DFT results

## Ru in place of one Ni atom 3.8 Å below the Ni-terminated δ-Ni2Si(100) surface, axes b < a < c
rev-vdW-DF2 results
remark: this method missed its lab check on pure metals; the clean slab may be magnetic
ΔE for host + Ru(s) → host with Ru replacing one Ni + Ni(s, ferromagnetic): 0.47 eV

## cubic SiC (3C, F-43m) with 3.7% of the carbon atoms replaced by tin (1.8×10²¹ cm⁻³), periodic charge-neutral doping, pristine r2SCAN lattice constants, SOC not included
HSE06 on r²SCAN geometries results
remark: not checked against measurements
no. of free carriers per dopant (host conduction or valence band): 0.00
calculated host bandgap before doping: 2.224 eV
calculated gap between occupied and unoccupied bands of the doped supercell at the sampled k-points: 0.640 eV

## free-standing (100) slab of tetragonal (P42/nmc) HfO2 with 8 cation layers, orientation given for a 3.6 × 3.6 × 5.2 Å bulk cell, excess oxygen bound as peroxide, 1 O per 37 Å² cell on each surface
r²SCAN+rVV10 results
remark: not checked against measurements; it may have no barrier to the lower form; only metastable; the k-mesh can miss a band edge
ionisation energy (mean of both faces): 6.41 eV
depth of the conduction band minimum below the vacuum level, averaged over both faces: 2.35 eV
calculated band gap (counting any surface states): 4.06 eV

## ZrB2 (space group P6/mmm, #191), H_i migration, tunneling neglected, along the fastest diffusion direction, which lies in the (001) plane
RPBE + harmonic transition-state theory on rescaled r²SCAN geometries and vibrations results
remark: not checked against measurements
log₁₀[D(100 °C)/(m² s⁻¹)]: -12.8
log₁₀[D(400 °C)/(m² s⁻¹)]: -10.0
log₁₀[D(800 °C)/(m² s⁻¹)]: -8.7
apparent activation energy of the diffusion coefficient at 400 °C: 0.47 eV
log10 of the diffusion pre-exponential factor D0 (m²/s) at 400 °C: -6.5

## α-Al2O3, Be_Al center, charge-state-specific ground-state geometry
DD-r²SCAN results
remark: the supercell may bias an open shell's anisotropy; not checked against measurements
minimum eigenvalue of the elastic dipole tensor P(q = +1), electron chemical potential at the VBM (positive for a defect that expands the host): -2.8 eV
intermediate principal double-force moment of the defect (elastic dipole, positive = expansive), charge +1, Fermi level at the top of the valence band: -2.1 eV
elastic dipole tensor, max. principal value (q = +1, EF at VBM, > 0 for expansion): 13.7 eV

## N-vacancy defect near the interface of pseudomorphically strained Al0.25Ga0.75N on GaN(0001), Al0.25Ga0.75N side of interface 1, which is the Ga-polar (0001) face of GaN, 1.0 Å in, 4 Ga nearest neighbours
r²SCAN results
remark: one site in one model; the same calculation in HSE06 missed its lab check
effective correlation energy U (negative for negative-U behavior), charge state +2: -0.03 eV
effective correlation energy U (negative for negative-U behavior), charge state +1: 2.57 eV
effective correlation energy U (negative for negative-U behavior), charge state 0: 0.15 eV

## the gas-phase dissociative ionization e⁻ + RhMeCl → RhMe + Cl⁺ + 2 e⁻
r²SCAN-D4//ωB97X-D3(BJ) results
remark: not checked against measurements; a ground state's spin is unsure
thermodynamic threshold (T = 0 K): 16.49 eV

## atomic O adsorbed on hydroxylated anatase TiO2(001), with 4.7 terminal OH per nm², θ = 0.78 nm⁻²
ωB97M-V//r²SCAN+rVV10 results
remark: not checked against measurements; the real surface's reconstruction is left out; a bond of the surface opens
Ead (negative values indicate attraction to the surface): -1.82 eV
energy of adsorption from half an isolated O2 molecule: 0.86 eV

## CH3CH2CH* → CH3CH2C* + H* on Co/Si-terminated CoSi(100)
rev-vdW-DF2 results
remark: not checked against measurements
ΔE of reaction with adsorbates at infinite separation: 0.22 eV

## gaseous HfF4(thf), name: tetrafluoro(tetrahydrofuran)hafnium
ωB97M-V without VV10//ωB97X-D3(BJ) results
dipole moment μ: 6.88 D

## rutile SnO2, Ga_Sn center, charge-state-specific ground-state geometry
r²SCAN results
remark: not checked against measurements
minimum eigenvalue of the elastic dipole tensor P(q = -1), electron chemical potential at the VBM (positive for a defect that expands the host): -8.1 eV
intermediate principal double-force moment of the defect (elastic dipole, positive = expansive), charge -1, Fermi level at the top of the valence band: -5.4 eV
elastic dipole tensor, max. principal value (q = -1, EF at VBM, > 0 for expansion): -3.8 eV

## In-Ga-Zn oxide (amorphous, 10:1:1 metal atomic ratio), In atom (bonded to 5 O at 2.07 to 2.17 Å) (the lower in coupling of 2 such), defect-free, melt-quenched sample 2
HSE06 on r²SCAN geometries results
remark: such values missed their lab check, which had only other elements; a learned potential made the glass
quadrupole coupling constant C_Q of ¹¹⁵In: 201 MHz

## Ag adatom on free-standing graphene with a divacancy having 4 edge C atoms substituted by N
RPBE on r²SCAN+rVV10 geometries results
remark: not checked against measurements; leaving the opening costs more; this method shows no barrier at that structure
permeation barrier across the sheet, referenced to the lowest-energy site: -0.02 eV

## Al_3 cluster on the clean GaAs(110) surface, no chemical reaction with the support
rev-vdW-DF2 results
remark: the same calculation in r2SCAN+rVV10 missed its lab check; may include a change of the surface itself; an atom lies within the surface; the flat form isn't level
energy of the heaped or upright form less the flat-lying form: 0.74 eV

## amorphous SiO2 with 4.1 OH per nm², reaction [C5H13O2Si]* + Mo(CO)6 → [C5H13O2Si]Mo(CO)5* + CO at a full inhibitor layer of trimethoxy(propyl)silane (bound by Si(nPr)(OMe)3 + H* → SiC5H13O2* + CH4O; 2.8 per nm²), less one molecule per cell,, 1.45 nm² cell
r²SCAN+rVV10 results
remark: one patch of a glass that a learned potential made; the slab has a lower form
Mo–O distance between the reacting atoms in the transition state: 2.77 Å
Mo–C distance between the reacting atoms in the transition state: 2.83 Å

## tetragonal (P42/nmc) HfO2 with Gd on 6.25% of the cation sites and Ta on 6.25% of the cation sites, stress-free, one quasi-random Hf28Gd2Ta2O64 cell
r²SCAN+rVV10 results
remark: not checked against measurements; the tetragonal cell is distorted, and is tetragonal only on average
bulk modulus (Voigt–Reuss–Hill average): 199 GPa
shear modulus (Voigt–Reuss–Hill average): 61 GPa

## C (space group Fd-3m, #227), As_C center, charge state +1, free-carrier scattering neglected
r²SCAN + T-matrix and Boltzmann transport results
remark: this method missed its lab check on dopants that give free carriers
critical defect concentration for a 10% drop in κL at 300 K: 1.4e+18 cm⁻³
critical defect concentration for a 50% drop in κL at 300 K: 2.2e+19 cm⁻³

## Cu(110) slab, initially bare, with S surface coverage of 8.4 atoms per square nanometre, simulation cell with a 0.72 nm² cross-section parallel to the surface
r²SCAN+rVV10 results
remark: a rebuilt layer, which a real surface needn't reach; from a provisional projection
ICOHP_avg,before of retained Cu–Cu back bonds for surface Cu that ends up bonded to 1 added S: -0.86 eV
⟨ICOHP⟩ of intact Cu–Cu backbonds, after modification, surface Cu with 1 added S: -0.79 eV

## gas-phase electron-impact dissociative ionization Co(CO)2(NO)(NH3) + e⁻ → CO⁺ + Co(CO)(NO)(NH3) + 2e⁻
ωB97M-V//ωB97X-D3(BJ) results
remark: not checked against measurements; spin-contaminated
thermodynamic threshold (T = 0 K): 15.22 eV

## clean Co(0001), C atom (in C2H6Si; bonded to 3 H and Si; one of 2 alike) of reacted SiMe3Cl (split into C2H6Si (on Co), CH3 (on Co) and Cl (on Co)), θ = 1.19 nm⁻²
r²SCAN ΔSCF on r²SCAN+rVV10 geometries results
remark: its lab check passed, but had no case like this; other products may be lower
carbon 1s electron binding energy below the Fermi level after calibration against a single experimental peak: 283.73 eV

## H_i defect in amorphous In-Ga-Zn oxide, cation ratio In:Ga:Zn = 1:1:4, number of atoms: 156, sample index: 3, Fermi level: CBM, reference: ½H2
r²SCAN results
remark: a learned potential made the glass; not checked against measurements; the trap may ionise in a larger cell
most-stable-site formation energy (charge -1, OH plus two adjacent trapped electrons): 0.73 eV

## Ga-Zn-O in the amorphous phase (Ga:Zn at. ratio 1:5), O atom (neighbours Ga at 1.92 Å (which has 5 O), Zn at 1.95 Å (4 O), Zn at 2.02 Å (4 O), Zn at 2.15 Å (5 O)), defect-free, melt-quenched sample 1
LAK ΔSCF on r²SCAN geometries results
remark: not checked against measurements; a learned potential made the glass
O 1s chemical shift in binding energy, referenced to the average of all O sites in the defect-free film: 0.12 eV

## F-terminated Si(100)-(2×1) (one F per dimer atom), C atom (bonded to 3 H and N; one of 2 alike) of intact adsorbed SiMe3(NMe2), θ = 0.85 nm⁻²
r²SCAN ΔSCF on r²SCAN+rVV10 geometries results
remark: its lab check passed, but had no case like this
C 1s XPS peak position on a binding-energy scale zeroed at the adsorbate-free surface's vacuum level and calibrated with one measured line: 292.08 eV

## InGaZnO4 (amorphous, quench rate = 3 K/ps), O atom (bonded to 1 In and 3 Zn at 1.96 to 2.18 Å), defect-free, melt-quenched sample 2
LAK on r²SCAN geometries results
remark: such values missed their lab check; a learned potential made the glass
¹⁷O QCC (C_Q): -2.37 MHz